compound, symmetry, system, theory, density of states within about 0.4 eV of the Fermi level [states/eV per atom]
hafnium nickel phosphide (HfNi11P), "C2/m, #12", "neutral point defect Vac_Ni (next to 2 Hf, 9 Ni and 1 P), calculated in a cell of 26 atoms", DFT-PBEsol, 1.353
magnesium scandium indium nitride (MgSc2InN), "P4/mmm, #123", "neutral point defect Sc_Mg, calculated in a cell of 30 atoms", DFT-PBEsol, 0.278
intermetallic Ta3RhCo8, "P2/m, #10", "point defect Zr_Ta (next to 10 Co and 2 Rh), 1 of 6 replaced", r2SCAN+SOC, 0.853
purple gold (AuAl2), -, -, DFT (LDA), 0.293